| compound | symmetry | case | method | result |
|---|---|---|---|---|
| K2Fe4UO10 | R3, No. 146 | - | r²SCAN+U | largest site-resolved magnetic moment 4.00 μ_B; μ_0M_s 0.00 T; energy of the lowest non-ferromagnetic order relative to the ferromagnetic state -158 meV per magnetic atom |
| SrGeF6 (strontium hexafluorogermanate) | Pna21, No. 33 | - | r²SCAN | net magnetization 0.0 μB per atom |
| SrMgCoIn4 | P4/mmm, No. 123 | - | r²SCAN | modulus of rigidity 34 GPa; Young's modulus E 83 GPa |
| Cs2Cr2Cl5F | Cc | element: Cr | r²SCAN+U+V (U and V by linear response) | r2SCAN+U+V band gap 3.98 eV |
| ThBC | I41/amd, No. 141 | - | r²SCAN | net magnetization 0.0 μB per atom |
| Th3Ir2ZnGa3 | P-62m, No. 189 | spin polarization neglected | r²SCAN | ΔEf -0.8 eV/atom |
| CsSnI3 (cesium tin triiodide) | C2/m, No. 12 | - | r²SCAN+rVV10 | theoretical density 4.55 g/cm³; signed distance to the hull of all other phases (positive above) 43 meV/atom; atomization energy per atom 2.75 eV/atom |
| CsZnGaAs2 | I-4m2, No. 119 | - | HSE | theoretical minimum vertical gap between the valence and conduction bands 0.15 eV |